vdW-DF-cx gives ZrTiSi (Pnma, #62) a density of electronic states g(E) within roughly 0.4 eV on either side of the Fermi level of 0.978 states/eV per atom.
r2SCAN+D4 predicts that C₁₆H₂₈CuN₂O₂ (C2/c, #15) (-1.5% equibiaxial strain in (100)) has a total magnetic moment per atom of 0.0 Bohr magnetons per atom.